First-principles data

With r²SCAN+rVV10, we obtain for CoPb2I6 in C2/m a ⟨dNN⟩ (Co site, 6-fold coordination) of 2.861 Å.

With r²SCAN+rVV10, we obtain for CoAsS4 in C2/m a ⟨dNN⟩ (Co site, 6-fold coordination) of 2.259 Å.